We ran r²SCAN+rVV10 on a tetragonal PbTiO$_3$(001) thin film (space group P4mm) with platinum (001) top and bottom electrodes shorted together (17 cation planes thick, ending in TiO2, at -3% biaxial strain, fcc Pt strained to fit the film, abrupt single-domain model, planes counted from the interface that the polarization points away from) (remark: not checked against measurements) and found that its out-of-plane polar off-centering of cations relative to anions in cation plane 13 is 0.51 Å, its out-of-plane polar off-centering of cations relative to anions in cation plane 14 is 0.73 Å, its out-of-plane polar off-centering of cations relative to anions in cation plane 15 is 0.50 Å, its out-of-plane polar off-centering of cations relative to anions in cation plane 16 is 0.75 Å and its out-of-plane polar off-centering of cations relative to anions in cation plane 17 is 0.61 Å.